Calculated properties

Crystal  Symmetry  System  Functional  Remark  Magnetic moment [Bohr magnetons per atom]
Fe5Ge  P-3m1  -  AM05  -  1.8
HgV  Pm-3m  -  WC  not the ground state  1.0
Al6Mn5  Immm  -  r2SCAN+rVV10  -  1.3
MoZrTi2Se8  C2/m  +3% biaxial (100) strain at constant perpendicular cell length  hybrid DFT (HSE06)  -  0.2
Co3FeSc2  R-3m  +1.6% biaxial (0001) strain at constant perpendicular cell length  DFT (r2SCAN)  -  0.9
Mn3Si  Pm-3n  on the lattice of Mo3Si  DFT (r2SCAN)  -  2.7
Pb3Mn2Se3Te2  R-3m  -  DFT (r2SCAN)  -  1.0
FeYC2  P4/nmm  fixed LuFeC2 cell  OFR2  -  0.2
Ga2Fe6N  P4/mmm  +2.4% biaxial (001) strain at constant perpendicular cell length  TM  -  1.3
GaNiCo2  P4/mmm  AFM ↑↓↑↓  DFT (LDA)  -  0.0
CrRuFeGa  F-43m  on the lattice of CrRuFeAl  DFT-PBEsol  -  0.3
Zn3Np  Pm-3m  -  DFT-PBEsol  not the ground state  0.0